Calculated properties

Q: What does optB88-vdW//rev-vdW-DF2 give for CH3C* on Ni/Si-terminated NiSi(111) (surface cell area 1.16 nm²) (remark: not checked against measurements)?
A: The E_f per adsorbate at 0.9 nm⁻² (average, referenced to CH4(g) and H2(g)) is 1.54 eV, the E_f per adsorbate at 3.5 nm⁻² (average, referenced to CH4(g) and H2(g)) is 1.67 eV and the E_f per adsorbate at 5.2 nm⁻² (average, referenced to CH4(g) and H2(g)) is 1.69 eV.

Q: What does rev-vdW-DF2 give for Mo(111) with an adlayer of N atoms (surface cell area 1.2 nm²)?
A: The mean formation energy per adsorbate at 0.8 per nm², against N2(g) is -1.58 eV and the mean formation energy per adsorbate at 5.8 per nm², against N2(g) is -1.61 eV.

Task: estimate the RPBE//rev-vdW-DF2 result for a layer of adsorbed SiF on Si/Ti-terminated C54-phase TiSi2(131) (lattice parameters a < b < c) (surface cell area 1.11 nm²) (remark: not checked against measurements; at best metastable in rev-vdW-DF2).
Answer: adlayer energy of formation normalized per adsorbate, 0.9 adsorbates per nm², reference gases HF, SiH4 and H2 -1.52 eV

Q: What does rev-vdW-DF2 give for an adlayer of Me-amd on Al-terminated θ-CuAl2(001) (1.83 nm² cell, Me-amd: N,N'-dimethylacetamidinate) (remark: not checked against measurements)?
A: The adlayer energy of formation normalized per adsorbate, 0.5 adsorbates per nm², reference gases CH4, NH3 and H2 is 2.38 eV, the adlayer energy of formation normalized per adsorbate, 1.1 adsorbates per nm², reference gases CH4, NH3 and H2 is 2.39 eV, the adlayer energy of formation normalized per adsorbate, 1.6 adsorbates per nm², reference gases CH4, NH3 and H2 is 2.42 eV, the adlayer energy of formation normalized per adsorbate, 2.2 adsorbates per nm², reference gases CH4, NH3 and H2 is 2.50 eV, the adlayer energy of formation normalized per adsorbate, 2.7 adsorbates per nm², reference gases CH4, NH3 and H2 is 2.58 eV and the adlayer energy of formation normalized per adsorbate, 3.3 adsorbates per nm², reference gases CH4, NH3 and H2 is 2.80 eV.